DFT results

Compound & Space group & System & Theory & Remark & Surface formation energy [J/m2] \\
\hline
Ge$_2$NiPd(100) surface & Pmn2$_1$, No. 31 & 7.0 Å film & RPBE & doubtful: it includes the strain energy of another functional's geometry & 1.0 \\
Hf$_3$N$_4$Zr(010) surface & C2/m, No. 12 & 4.8 Å film & DFT (PBEsol) & - & 3.1 \\